Calculated properties

At the the RPA on the bulk modulus (on r2SCAN's orbitals) level, Li2BaGa2Ge2 (R-3m) shows a bulk modulus by the RPA of 49.8 GPa.